Compound & Symmetry & Case & Functional & Remark & Result \\
\hline
B19 MoPt & - & (110) face, 5.8-Å-thick slab & HSEsol & - & calculated energy gap 0.00 eV \\
orthorhombic Ca$_2$TiNi$_3$As$_4$ & C222, No. 21 & P dopant on an As site (P$_{As}$) (site 2 of 3), substitution level 1/12 & PBEsol & - & density of states N(E) averaged over approximately E$_F$ ± 0.4 eV 0.488 states/eV per atom \\
Nb4SnSe8 & F-43m & As substituting for Sn, 1 in 4 & r2SCAN & - & lattice parameter along the a axis 10.64 Å; ⟨d⟩ from the doped site to its 4 NNs 2.576 Å; relative variation of the volume per atom -0.033 % \\
monoclinic NaO$_4$I & C2/c, No. 15 & (001) face, 8.8-Å-thick slab & PBEsol & - & calculated lowest direct band-gap energy E$_{dir}$ 2.129 eV \\
tetragonal In$_2$Al$_3$Sb$_5$ & I$\bar{4}$m2, No. 119 & neutral Al-on-Sb antisite (Al$_{Sb}$) (site 1 of 3), supercell size: 30 atoms, reference: pure elements & BEEF-vdW & doubtful: it includes the strain energy of another functional's geometry & formation enthalpy 2.26 eV \\
ScHfPt6 & P4/mmm & neutral Pt vacancy (next to 4 Hf and 8 Pt), 32-atom cell & HSE06 & doubtful & density of states N(E) averaged over approximately E$_F$ ± 0.4 eV 0.342 states/eV per atom \\
monoclinic SrCu$_{12}$ & C2/m, No. 12 & - & PBEsol & - & density of states N(E) averaged over approximately E$_F$ ± 0.4 eV 0.328 states/eV per atom \\
trigonal BaMoSbO$_6$ & P312, No. 149 & - & PBEsol & - & density of states N(E) averaged over approximately E$_F$ ± 0.4 eV 0.249 states/eV per atom \\
rhombohedral PbSnS$_2$ & R$\bar{3}$m, No. 166 & neutral S-on-Sn antisite (S$_{Sn}$), supercell size: 32 atoms, reference: pure elements & HSE06 & doubtful: it includes the strain energy of another functional's geometry & formation enthalpy 2.14 eV \\
monoclinic MnFeS$_3$ & P2$_1$/m, No. 11 & (010) face, 4.8-Å-thick slab & MACE-MPA-0 (machine-learned potential) & - & surface energy per unit area 0.47 J/m2 \\
TaAgPdCu & P4/nmm & - & N12 & - & average volume per atom 15.1 A^3/atom \\
orthorhombic TaMo$_2$BC & Pmc2$_1$, No. 26 & - & HSE06 & - & density of states N(E) averaged over approximately E$_F$ ± 0.4 eV 0.407 states/eV per atom \\
CaCu$_9$Cd$_2$ & - & thin film exposing the (100) face, ca. 8 Å thick & LDA & doubtful & density of states N(E) averaged over approximately E$_F$ ± 0.2 eV 0.338 states/eV per atom \\
hexagonal Y$_2$PtSi$_3$ & P6/mmm, No. 191 & Ni dopant on a Pt site (Ni$_{Pt}$), substitution level 1/4 & r2SCAN & - & lattice parameter along the a axis 8.058 Å; c 4.106 Å; ⟨d⟩ from the doped site to its 3 NNs 2.245 Å; relative variation of the volume per atom -1.270 % \\
monoclinic SrIn$_2$I$_4$ & C2/m, No. 12 & Br dopant on an I site (Br$_{I}$) (3-fold site), substitution level 1/20 & HSE06 & - & calculated width of the largest electronic gap close to E$_F$ 2.809 eV; calculated energy separation between the highest filled and lowest empty states 2.809 eV \\
trigonal TaWN$_2$ & P3m1, No. 156 & (11$\bar{2}$0) face, 6.0-Å-thick slab & PBEsol & - & electron work function 4.06 eV \\
trigonal MgCuAs & P3m1, No. 156 & (11$\bar{2}$0) face, 8.2-Å-thick slab & HSE06 & - & electron affinity (EA) 3.74 eV \\
tetragonal Ca$_2$MgAu & P4/mmm, No. 123 & (110) face, 10.2-Å-thick slab & sX-LDA & doubtful: it includes the strain energy of another functional's geometry & surface energy per unit area 0.62 J/m2 \\
VCuZn6 & P4/mmm & - & BEEF-vdW & - & density of states N(E) averaged over approximately E$_F$ ± 0.4 eV 0.453 states/eV per atom \\
trigonal Cd$_3$Hg$_2$ZnS$_6$ & P3m1, No. 156 & neutral S vacancy (V$_{S}$) (next to 3 Cd and 1 Hg), simulation box of 48 atoms & r2SCAN+SOC & - & calculated width of the largest electronic gap close to E$_F$ 0.945 eV; calculated energy separation between the highest filled and lowest empty states 0.945 eV \\
Zr3IrN & Cmcm & neutral B interstitial, 30-atom cell, from the pure elements & r2SCAN+SOC & - & formation enthalpy 0.16 eV \\
EuHg$_3$ & - & thin film exposing the (0001) face, around 8 angstroms thick, outermost europium swapped out for lanthanum & LDA & - & net spin moment 0.62 Bohr magnetons per atom \\
hexagonal Mn$_4$AuC$_2$As & P$\bar{6}$m2, No. 187 & (11$\bar{2}$0) face, 5.9-Å-thick slab & HSE12s & - & calculated energy gap 0.00 eV \\
hexagonal Nb$_2$RuCo$_3$ & P6$_3$/mmc, No. 194 & - & PET-OMat-S (machine-learned potential) & - & ΔH$_f$ -0.16 eV per atom \\